Crystal & Symmetry & Theory & Result \\
\hline
Ag2AuSbS4 & Pmn2_1 & DFT (r2SCAN) & Ag 4d electron count per atom (filled states) 9.8; barycentre of the filled part of the Ag 4d band referenced to the valence band edge Ev -3.15 eV; Au 5d electron count per atom (filled states) 9.6; barycentre of the filled part of the Au 5d band referenced to the valence band edge Ev -3.21 eV; Sb 5s electron count per atom (filled states) 1.4; barycentre of the filled part of the Sb 5s band referenced to the valence band edge Ev -11.03 eV \\
TiRuIrIn & F-43m & DFT (r2SCAN) & Ti 3d electron count per atom (filled states) 2.7; occupied Ti 3d band center relative to the Fermi level -3.08 eV; Ru 4d electron count per atom (filled states) 7.5; occupied Ru 4d band center relative to the Fermi level -2.80 eV; Ir 5d electron count per atom (filled states) 8.0; occupied Ir 5d band center relative to the Fermi level -3.65 eV \\
LaPdZn6 & P4/mmm & DFT (r2SCAN) & Zn 3d electron count per atom (filled states) 10; occupied Zn 3d band center relative to the Fermi level -7.33 eV \\
LaPtAu4 & R3m & DFT (r2SCAN) & La 5d electron count per atom (filled states) 2.2; occupied La 5d band center relative to the Fermi level -3.71 eV; La 4f electron count per atom (filled states) 0.2; occupied La 4f band center relative to the Fermi level -2.86 eV; Pt 5d electron count per atom (filled states) 9.1; occupied Pt 5d band center relative to the Fermi level -3.02 eV \\
RbAgAl2Cl8 & P-3 & r2SCAN+rVV10 & Rb 4p electron count per atom (filled states) 6.0; barycentre of the filled part of the Rb 4p band referenced to the valence band edge Ev -9.52 eV; Ag 4d electron count per atom (filled states) 9.9; barycentre of the filled part of the Ag 4d band referenced to the valence band edge Ev -1.33 eV; Al 3p electron count per atom (filled states) 1.5; Cl 3p electron count per atom (filled states) 5.5 \\
Sc2W4Ge3C3 & C2/c & DFT (r2SCAN) & Sc 3d electron count per atom (filled states) 2.0; occupied Sc 3d band center relative to the Fermi level -3.08 eV; W 5d electron count per atom (filled states) 4.9; occupied W 5d band center relative to the Fermi level -3.82 eV; Ge 4s electron count per atom (filled states) 1.4; occupied Ge 4s band center relative to the Fermi level -9.19 eV \\
KNaWBr6 & P-31c & r2SCAN+U+rVV10 & K 3p electron count per atom (filled states) 6.0; barycentre of the filled part of the K 3p band referenced to the valence band edge Ev -12.39 eV; W 5d electron count per atom (filled states) 4.3; Br 4p electron count per atom (filled states) 5.5; barycentre of the filled part of the Br 4p band referenced to the valence band edge Ev -1.90 eV \\
Na3Tl3MgCl8 & R-3m & r2SCAN+rVV10 & Tl 6s electron count per atom (filled states) 1.9; barycentre of the filled part of the Tl 6s band referenced to the valence band edge Ev -3.22 eV; Tl 6p electron count per atom (filled states) 0.8; Cl 3p electron count per atom (filled states) 5.6; barycentre of the filled part of the Cl 3p band referenced to the valence band edge Ev -1.92 eV \\
YNi2Al3 & P6/mmm & DFT (r2SCAN) & Y 4d electron count per atom (filled states) 2.1; occupied Y 4d band center relative to the Fermi level -2.19 eV; Ni 3d electron count per atom (filled states) 8.9; occupied Ni 3d band center relative to the Fermi level -1.98 eV; Al 3p electron count per atom (filled states) 2.4; occupied Al 3p band center relative to the Fermi level -3.41 eV \\
RhNpO4 & I4_1md & r2SCAN+U & O 2p electron count per atom (filled states) 4.6; barycentre of the filled part of the O 2p band referenced to the valence band edge Ev -3.89 eV \\
Na2Rh2GeO6 & C2/m & DFT (r2SCAN) & Rh 4d electron count per atom (filled states) 7.3; barycentre of the filled part of the Rh 4d band referenced to the valence band edge Ev -2.17 eV; Ge 4s electron count per atom (filled states) 0.7; barycentre of the filled part of the Ge 4s band referenced to the valence band edge Ev -7.99 eV; Ge 4p electron count per atom (filled states) 0.9; barycentre of the filled part of the Ge 4p band referenced to the valence band edge Ev -6.02 eV \\
Co5PtS8 & F-43m & DFT (r2SCAN) & Co 3d electron count per atom (filled states) 7.6; occupied Co 3d band center relative to the Fermi level -2.07 eV; Pt 5d electron count per atom (filled states) 8.6; occupied Pt 5d band center relative to the Fermi level -3.48 eV; S 3p electron count per atom (filled states) 4.5; occupied S 3p band center relative to the Fermi level -4.39 eV \\
LaRuZn11 & C2/m & DFT (r2SCAN) & La 5d electron count per atom (filled states) 3.2; occupied La 5d band center relative to the Fermi level -2.25 eV; La 4f electron count per atom (filled states) 0.2; occupied La 4f band center relative to the Fermi level -1.69 eV; Ru 4d electron count per atom (filled states) 8.0; occupied Ru 4d band center relative to the Fermi level -2.06 eV \\
Ti5Mo3 & Pmm2 & DFT (r2SCAN) & Ti 3d electron count per atom (filled states) 2.9; occupied Ti 3d band center relative to the Fermi level -1.29 eV; Mo 4d electron count per atom (filled states) 5.5; occupied Mo 4d band center relative to the Fermi level -2.06 eV \\
Mg2Ag5Ga4 & Immm & DFT (r2SCAN) & Ag 4d electron count per atom (filled states) 9.8; occupied Ag 4d band center relative to the Fermi level -5.34 eV; Ga 4s electron count per atom (filled states) 1.4; occupied Ga 4s band center relative to the Fermi level -6.61 eV; Ga 4p electron count per atom (filled states) 2.7; occupied Ga 4p band center relative to the Fermi level -3.40 eV \\
Sr2Ag3GaAl4 & P-4m2 & DFT (r2SCAN) & Al 3p electron count per atom (filled states) 2.5; occupied Al 3p band center relative to the Fermi level -2.48 eV \\
LaSe2 & P4bm & r2SCAN+rVV10 & La 5d electron count per atom (filled states) 1.8; La 4f electron count per atom (filled states) 0.2; barycentre of the filled part of the La 4f band referenced to the valence band edge Ev -1.89 eV; Se 4p electron count per atom (filled states) 4.4; barycentre of the filled part of the Se 4p band referenced to the valence band edge Ev -2.72 eV \\
Sc4AuIn3 & P4/mmm & DFT (r2SCAN) & In 5p electron count per atom (filled states) 2.5; occupied In 5p band center relative to the Fermi level -2.55 eV \\
Tl2InNpI6 & R3 & r2SCAN+U & Tl 6s electron count per atom (filled states) 2.0; barycentre of the filled part of the Tl 6s band referenced to the valence band edge Ev -4.59 eV; Tl 6p electron count per atom (filled states) 0.9; In 5s electron count per atom (filled states) 1.9; barycentre of the filled part of the In 5s band referenced to the valence band edge Ev -2.94 eV; In 5p electron count per atom (filled states) 0.9 \\
ScMg2Rh3 & P-3m1 & DFT (r2SCAN) & Sc 3d electron count per atom (filled states) 1.8; occupied Sc 3d band center relative to the Fermi level -2.38 eV; Rh 4d electron count per atom (filled states) 8.7; occupied Rh 4d band center relative to the Fermi level -2.07 eV \\
Nb3Si2 & P4/mbm & DFT (r2SCAN) & Nb 4d electron count per atom (filled states) 4.4; occupied Nb 4d band center relative to the Fermi level -2.78 eV; Si 3p electron count per atom (filled states) 2.8; occupied Si 3p band center relative to the Fermi level -4.18 eV \\
BaInGaF6 & P3m1 & DFT (r2SCAN) & Ba 5p electron count per atom (filled states) 5.9; barycentre of the filled part of the Ba 5p band referenced to the valence band edge Ev -11.79 eV; In 5s electron count per atom (filled states) 1.8; barycentre of the filled part of the In 5s band referenced to the valence band edge Ev -1.26 eV; In 5p electron count per atom (filled states) 0.5; barycentre of the filled part of the In 5p band referenced to the valence band edge Ev -4.68 eV \\
Cu6AuSi & P-6m2 & DFT (r2SCAN) & Cu 3d electron count per atom (filled states) 9.8; occupied Cu 3d band center relative to the Fermi level -3.22 eV; Au 5d electron count per atom (filled states) 9.7; occupied Au 5d band center relative to the Fermi level -5.38 eV; Si 3p electron count per atom (filled states) 3.4; occupied Si 3p band center relative to the Fermi level -4.30 eV \\
Ni3Rh4 & Immm & DFT (r2SCAN) & Ni 3d electron count per atom (filled states) 8.7; occupied Ni 3d band center relative to the Fermi level -2.26 eV; Rh 4d electron count per atom (filled states) 8.2; occupied Rh 4d band center relative to the Fermi level -3.04 eV \\
BiPaSi2O8 & I-4m2 & DFT (r2SCAN) & Bi 6s electron count per atom (filled states) 1.9; barycentre of the filled part of the Bi 6s band referenced to the valence band edge Ev -7.39 eV; Bi 6p electron count per atom (filled states) 1.1; barycentre of the filled part of the Bi 6p band referenced to the valence band edge Ev -4.75 eV; Pa 6d electron count per atom (filled states) 1.5; barycentre of the filled part of the Pa 6d band referenced to the valence band edge Ev -4.35 eV \\
ZrAl2B28 & P1 & DFT (r2SCAN) & Zr 4d electron count per atom (filled states) 2.8; barycentre of the filled part of the Zr 4d band referenced to the valence band edge Ev -3.65 eV; Al 3p electron count per atom (filled states) 1.3; barycentre of the filled part of the Al 3p band referenced to the valence band edge Ev -8.39 eV; B 2p electron count per atom (filled states) 2.4; barycentre of the filled part of the B 2p band referenced to the valence band edge Ev -5.89 eV \\
SrAgZnF6 & C2/c & DFT (r2SCAN) & Ag 4d electron count per atom (filled states) 9.3; barycentre of the filled part of the Ag 4d band referenced to the valence band edge Ev -2.32 eV; Zn 3d electron count per atom (filled states) 10; barycentre of the filled part of the Zn 3d band referenced to the valence band edge Ev -3.30 eV; F 2p electron count per atom (filled states) 5.7; barycentre of the filled part of the F 2p band referenced to the valence band edge Ev -2.93 eV \\
HfTaV4 & F-43m & DFT (r2SCAN) & Hf 5d electron count per atom (filled states) 3.1; occupied Hf 5d band center relative to the Fermi level -1.31 eV; Ta 5d electron count per atom (filled states) 4.0; occupied Ta 5d band center relative to the Fermi level -1.27 eV; V 3d electron count per atom (filled states) 4.0; occupied V 3d band center relative to the Fermi level -1.10 eV \\
Cu6GaSn & P-6m2 & DFT (r2SCAN) & Sn 5s electron count per atom (filled states) 1.5; occupied Sn 5s band center relative to the Fermi level -8.28 eV; Sn 5p electron count per atom (filled states) 3.3; occupied Sn 5p band center relative to the Fermi level -4.18 eV \\
SnH6C2OSF2 & P-1 & r2SCAN+rVV10 & C 2p electron count per atom (filled states) 3.4; barycentre of the filled part of the C 2p band referenced to the valence band edge Ev -5.18 eV; O 2p electron count per atom (filled states) 4.8; barycentre of the filled part of the O 2p band referenced to the valence band edge Ev -3.35 eV; S 3p electron count per atom (filled states) 2.7; barycentre of the filled part of the S 3p band referenced to the valence band edge Ev -4.58 eV \\
BaMg2Zn2 & I4/mmm & DFT (r2SCAN) & Ba 5p electron count per atom (filled states) 6.0; occupied Ba 5p band center relative to the Fermi level -13.73 eV; Zn 3d electron count per atom (filled states) 10; occupied Zn 3d band center relative to the Fermi level -7.31 eV \\
Rb2TlPaF8 & I-4m2 & DFT (r2SCAN) & Pa 6d electron count per atom (filled states) 1.3; barycentre of the filled part of the Pa 6d band referenced to the valence band edge Ev -3.68 eV; Pa 5f electron count per atom (filled states) 1.3; barycentre of the filled part of the Pa 5f band referenced to the valence band edge Ev -2.61 eV; F 2p electron count per atom (filled states) 5.5; barycentre of the filled part of the F 2p band referenced to the valence band edge Ev -2.43 eV \\